Simulation summary

compound	system	method	remark	effective correlation energy U_eff at charge state +1 [eV]
Si on C's site near the interface of SiO2 on 4H-SiC(1-100)	1.0 Å into the 4H-SiC from interface 2, at a site bonded to 4 Si	HISS	one site in one model; its rebonding leaves an atom further out short of a bond; the same calculation in HSE06 missed its lab check	0.40